compound & symmetry & system & theory & grain-interior phonon thermal conductivity parallel to a at 100 nm grain size [W/m-K] & lattice thermal conductivity κ$_L$ of an individual 100 nm crystallite along the b axis [W/m-K] & κ$_L$ ∥ c (within one 100 nm grain) [W/m-K] \\
\hline
BaAs$_2$O$_6$ & #162 & at T = 300 K & DFT (r2SCAN) & 10 & 10 & 3.2 \\
Ga$_2$SbP & #122 & at T = 600 K & DFT (r2SCAN) & 5.6 & 5.6 & 4.7 \\
Ag$_3$YP$_2$S$_8$ & #15 & at T = 300 K & DFT (r2SCAN) & 0.47 & 0.53 & 0.60 \\
Ta$_2$Ca$_2$O$_7$ & #12 & at T = 600 K & DFT (r2SCAN) & 2.6 & 1.8 & 2.0 \\
Ag$_2$Y$_2$SeS$_3$ & #8 & at T = 300 K & DFT (r2SCAN) & 1.2 & 1.2 & 1.1 \\
Sr$_2$NaIO$_6$ & #14 & at T = 600 K & DFT (r2SCAN) & 1.1 & 0.91 & 1.1 \\
Cu$_2$Mg$_2$Ca$_3$Sb$_4$ & #164 & at T = 600 K & r²SCAN+rVV10 & 1.5 & 1.5 & 0.68 \\
CdRbBr$_3$ & #62 & at T = 300 K & r²SCAN+rVV10 & 0.50 & 0.86 & 0.41 \\
Li2CdSiS4 & Pmn21 & at 600 K & DFT (r2SCAN) & 1.8 & 1.0 & 1.5 \\
SnBa$_4$Sb$_4$ & #137 & at T = 300 K & r²SCAN+rVV10 & 0.88 & 0.88 & 0.74 \\
ZnIn2TeS3 & P2/m & at 300 K & r²SCAN+rVV10 & 2.9 & 3.8 & 0.70 \\
SrN & C2/m & at 300 K & DFT (r2SCAN) & 1.8 & 4.8 & 2.9 \\
VMnO$_4$ & #74 & at T = 300 K & r²SCAN+U & 13 & 9.5 & 2.9 \\
Sr$_3$SeO$_6$ & #14 & at T = 300 K & DFT (r2SCAN) & 1.4 & 1.4 & 1.5 \\
AuOCl & #148 & at T = 600 K & DFT (r2SCAN) & 1.2 & 1.2 & 1.2 \\
IrPSe & #29 & at T = 300 K & DFT (r2SCAN) & 15 & 12 & 15 \\